Computed values

crystal & space group & case & functional & remark & result \\
\hline
tetragonal ordered Ge$_{0.8}$Sn$_{0.2}$ & I-4m2, No. 119 & - & DFT-LDA & - & mean density of states in a window of roughly ±0.2 eV centred on E$_F$ 0.029 states/eV per atom; Hill-averaged shear modulus G$_H$ 44.53 GPa; aggregate Young's modulus Y (VRH) 108.5 GPa; elastic stiffness coefficient c$_{11}$ 127.8 GPa; elastic stiffness coefficient c$_{12}$ 23.22 GPa; elastic stiffness coefficient c$_{13}$ 42.02 GPa \\
trigonal SbBP$_2$ & P-3m1, No. 164 & - & rev-vdW-DF2 & - & lowest zone-centre optic mode frequency (negative when imaginary) -41.03 1/cm \\
trigonal SnSi$_2$Ge$_3$ & P3m1, No. 156 & +1% [0001] uniaxial strain, lateral dimensions fixed & GFN1-xTB (tight binding) & - & lowest zone-centre optic mode frequency (negative when imaginary) 39.89 1/cm \\
TaWS4 & - & sheet & GGA-PBE & - & lowest zone-centre optic mode frequency (negative when imaginary) 115.3 1/cm \\
monoclinic ordered WS$_{1.25}$Te$_{0.75}$ & Cm, No. 8 & (100)-plane biaxial strain: -3.6% & PBE+D3(BJ) & - & unit-cell edge length a 26.87 angstrom; cell length b 3.162 angstrom; length of lattice vector c 5.415 angstrom; density 9.344 g/cm3; mean nearest-neighbour distance 2.464 angstrom; min. W–1NN distance 2.372 angstrom \\
orthorhombic ordered InOCl$_{0.5}$Br$_{0.5}$ & Pmm2, No. 25 & - & r2SCAN+rVV10 & doubtful & harmonic mean of the directional hole effective masses 0.943 m_e \\
rhombohedral Li$_2$NbBiO$_6$ & R-3, No. 148 & uniaxial [0001] strain of +3% & GGA-PBE & - & calculated band gap 1.39 eV \\
monoclinic Ti$_3$NbO$_8$ & P2/m, No. 10 & (100)-plane biaxial strain: +1.5% & GGA-PBE & - & distance from oxygen to the furthest atom in its first coordination sphere 2.089 angstrom; strain perpendicular to the (100) plane -1.791 % \\